Calculated properties

DFT-LDA gives Al2InS3 in C2/m, No. 12 (remark: doubtful: it includes the strain energy of another functional's geometry) a ΔHf of -0.80 eV/atom. r2SCAN+rVV10 predicts that Ag2PdNiO4 in P2/m, No. 10 has a volume of 12.4 Å³/atom. HSE06 hybrid DFT predicts that Ni2CuIn in P4/mmm (remark: doubtful: it includes the strain energy of another functional's geometry) has a ΔHf of -0.08 eV/atom. DFT-LDA gives TaTiN2 in P-3m1, No. 164 (at the lattice parameters of HfTaN2) a computed band gap of 0.00 eV. HSE06 hybrid DFT gives SnCo3Fe2 in P-3m1, No. 164 (at the lattice parameters of Fe2Co3Ge) a magnetic moment per atom of 1.83 μB/atom. HSE06 hybrid DFT predicts that MgZnSeTe in I212121 (at 8 GPa) has a volume of 24.5 Å³/atom. SevenNet-l3i5 (machine-learned potential) gives Rb4TeSeS4 in Cm, No. 8 a ΔHf of -0.81 eV/atom. PET-OMAD-S (machine-learned potential) predicts that Cu3In2KP2 in R-3m, No. 166 has a ΔHf of -0.05 eV/atom. SCAN+rVV10 predicts that ZrTe2 in R-3m, No. 166 (under 4.5 GPa pressure) has a volume of 28.2 Å³/atom. rVV10 gives Zn2Pt5Cu in I4/mmm (on the lattice of Mg2Pt5Cu) (remark: doubtful) an electronic density of states near the Fermi level (within about 0.2 eV) of 0.672 states/eV per atom. DFT-LDA predicts that NbLuSi in P4/nmm, No. 129 has an electronic density of states near the Fermi level (within about 0.2 eV) of 0.942 states/eV per atom. MACE-MPA-0 (machine-learned potential) predicts that Cu2PdCoN in P4/mmm, No. 123 has a B0 of 142 GPa.